Computed values

DD-RSH-CAM gives a F interstitial defect in monoclinic Ga2O3 a distance between F and its nearest neighbor Ga in the -1 charge state of 1.89 Å.
rev-vdW-DF2 predicts that an adatom of In on free-standing monolayer 1T-PtSe2 (remark: such values missed their lab check) has a (+1/0) thermodynamic transition level above the valence band edge of 0.89 eV, a (+1/0) thermodynamic transition level below the conduction band edge of 0.41 eV, a vacuum-aligned ε(+1/0) of -4.97 eV, a (0/-1) thermodynamic transition level above the valence band edge of 1.62 eV, a (0/-1) thermodynamic transition level below the conduction band edge of -0.32 eV and a vacuum-aligned ε(0/-1) of -4.24 eV.